Computed values

According to harmonic transition-state theory on r2SCAN+rVV10//rev-vdW-DF2, the reaction MoO2Br2* → MoOBr2* + O* on Mo(321) precovered with 16.2 B per nm² (1.11 nm² cell) (remark: the same calculation in rev-vdW-DF2 missed its lab check on clean surfaces' barriers; the barrier may be too high, as the path starts above the reactants' lowest state; the surface itself rearranges; the layer rearranges into a higher form than its reference, and a lower one may exist; the search may have missed a lower arrangement of the layer; a lower path, on which other bonds change too, may exist; may be too fast, as any rise to the separated fragments isn't counted; further bonds break past the saddle) has a log10 of the reaction probability per gas-surface collision at 300 °C of 0.0.